Simulation summary

SevenNet-0 (machine-learned potential) predicts that Ga3AlPN3 (Pm) (+0.8% uniaxial strain along [100]) has a lowest q = 0 optical phonon frequency ν_opt (minus sign if imaginary) of 91.87 1/cm. DFT (r2SCAN) gives ordered Sn0.1Ge0.3Si0.6 (Imm2, #44) a length of lattice vector a of 3.966 angstrom, a b-axis length of 3.966 angstrom, a lattice constant c of 28.14 angstrom, a ρ_calc of 3.790 g/cm3, a mean nearest-neighbour (NN) spacing of 2.410 angstrom and a shortest center-to-vertex distance in the Ge coordination polyhedron of 2.403 angstrom. WC predicts that Ag5CuPt2La4 (Fmm2, #42) (remark: doubtful: it includes the strain energy of another functional's geometry) has an E_mix (ref. La2PtCu3 and La2PtAg3, both Pmm2) of 19.29 meV/atom. GAM predicts that LaBa (P-6m2, #187) has a heat of formation of 0.17 eV atom⁻¹.